First-principles data

crystal, system, method, shortest F-Hf bond length between adsorbate and surface [Å], shortest Si-O bond length between adsorbate and surface [Å], shortest H···F hydrogen-bond distance (surface O-H donor) [Å], largest change in Si-F bond length on adsorption [Å]
"adsorbed SiF4 on the hydroxylated (001) surface of monoclinic HfO2, with 7.6 bridging OH groups per nm²", "coverage 0.95 per nm², intact", r2SCAN+rVV10, 2.17, 1.69, 2.18, 0.264